{"formula": "PrCuAl3 intermetallic", "sg": "I4mm, no. 107", "case": "point defect H(i)", "xc": "r²SCAN", "remark": "4f moments left out", "Eb of one added H atom [eV]": -0.21, "ΔV_rel(H_i) [Å3]": 1.9, "change in total magnetization of the cell upon insertion of one H atom [Bohr magnetons]": 0.00}
{"formula": "ThRhSi3 (thorium rhodium silicide)", "sg": "I4mm, no. 107", "case": "point defect H(i)", "xc": "r²SCAN", "Eb of one added H atom [eV]": -0.70, "ΔV_rel(H_i) [Å3]": 3.9, "change in total magnetization of the cell upon insertion of one H atom [Bohr magnetons]": 0.00}
{"formula": "LuNi2B2C (lutetium nickel borocarbide)", "sg": "I4/mmm, no. 139", "case": "point defect H(i)", "xc": "r²SCAN", "Eb of one added H atom [eV]": -0.69, "ΔV_rel(H_i) [Å3]": 3.3, "change in total magnetization of the cell upon insertion of one H atom [Bohr magnetons]": 0.00}
{"formula": "LuRhPd2 intermetallic", "sg": "P4/mmm, no. 123", "case": "point defect H(i)", "xc": "r²SCAN", "Eb of one added H atom [eV]": 0.51, "ΔV_rel(H_i) [Å3]": 2.1, "change in total magnetization of the cell upon insertion of one H atom [Bohr magnetons]": 0.00}
{"formula": "Ni7Ga8", "sg": "Pm-3m", "case": "interstitial H", "xc": "r²SCAN", "Eb of one added H atom [eV]": -0.73, "ΔV_rel(H_i) [Å3]": 2.6, "change in total magnetization of the cell upon insertion of one H atom [Bohr magnetons]": 0.00}
{"formula": "YPd intermetallic", "sg": "Cmcm, no. 63", "case": "point defect H(i)", "xc": "r²SCAN", "Eb of one added H atom [eV]": 0.39, "ΔV_rel(H_i) [Å3]": 0.2, "change in total magnetization of the cell upon insertion of one H atom [Bohr magnetons]": 0.00}
{"formula": "ZrTa4B10", "sg": "Cmmm", "case": "interstitial H", "xc": "r²SCAN", "Eb of one added H atom [eV]": -2.38, "ΔV_rel(H_i) [Å3]": 2.8, "change in total magnetization of the cell upon insertion of one H atom [Bohr magnetons]": 0.00}
{"formula": "ScPt2Si2", "sg": "C2/m", "case": "interstitial H", "xc": "GGA-PBEsol", "Eb of one added H atom [eV]": -0.35, "ΔV_rel(H_i) [Å3]": 0.8, "change in total magnetization of the cell upon insertion of one H atom [Bohr magnetons]": 0.00}
{"formula": "Zr5Pt3 intermetallic", "sg": "P6_3/mcm, no. 193", "case": "point defect H(i)", "xc": "r²SCAN", "Eb of one added H atom [eV]": 0.72, "ΔV_rel(H_i) [Å3]": 0.8, "change in total magnetization of the cell upon insertion of one H atom [Bohr magnetons]": 0.00}
{"formula": "Y6Pd7 intermetallic", "sg": "R-3, no. 148", "case": "point defect H(i)", "xc": "r²SCAN", "Eb of one added H atom [eV]": 0.39, "ΔV_rel(H_i) [Å3]": -1.4, "change in total magnetization of the cell upon insertion of one H atom [Bohr magnetons]": 0.00}
{"formula": "orthorhombic Ni3Sb", "case": "point defect H(i)", "xc": "r²SCAN", "Eb of one added H atom [eV]": -0.36, "ΔV_rel(H_i) [Å3]": 3.4, "change in total magnetization of the cell upon insertion of one H atom [Bohr magnetons]": 0.00}
{"formula": "ThCu2Si2", "sg": "I4/mmm", "case": "interstitial H", "xc": "r²SCAN", "Eb of one added H atom [eV]": -0.83, "ΔV_rel(H_i) [Å3]": 3.0, "change in total magnetization of the cell upon insertion of one H atom [Bohr magnetons]": 0.00}
{"formula": "Sc6Cu16Al7 intermetallic", "sg": "Fm-3m, no. 225", "case": "point defect H(i)", "xc": "r²SCAN", "Eb of one added H atom [eV]": 1.11, "ΔV_rel(H_i) [Å3]": -3.2, "change in total magnetization of the cell upon insertion of one H atom [Bohr magnetons]": -1.12}
{"formula": "CoPt4CuAl2 intermetallic", "sg": "Amm2, no. 38", "case": "point defect H(i)", "xc": "r²SCAN", "Eb of one added H atom [eV]": -0.85, "ΔV_rel(H_i) [Å3]": 2.9, "change in total magnetization of the cell upon insertion of one H atom [Bohr magnetons]": -0.23}
{"formula": "ThCoSi3", "sg": "I4mm", "case": "interstitial H", "xc": "r²SCAN", "Eb of one added H atom [eV]": -0.71, "ΔV_rel(H_i) [Å3]": 2.2, "change in total magnetization of the cell upon insertion of one H atom [Bohr magnetons]": 0.00}
{"formula": "DyNiOsSi2 (dysprosium nickel osmium silicide)", "sg": "I-4m2, no. 119", "case": "point defect H(i)", "xc": "r²SCAN", "remark": "4f moments left out", "Eb of one added H atom [eV]": -0.43, "ΔV_rel(H_i) [Å3]": 1.7, "change in total magnetization of the cell upon insertion of one H atom [Bohr magnetons]": 0.00}